DFT results

V_O near the interface of orthorhombic Hf₀.₅Zr₀.₅O₂ with its (100) face on amorphous Al₂O₃, 0.0 Å into the amorphous Al2O3 from interface 1, total charge 0, reaction: among the atoms of the O vacancy + H2, a step that breaks Al-H and Al-H and forms Zr-H and Hf-H
functional: RPBE
remark: one path at one site in one model; a more direct path may be much lower; a higher saddle may be missing; more than one step, with one saddle converged; the products have a lower arrangement; not checked against measurements
reverse barrier: 0.83 eV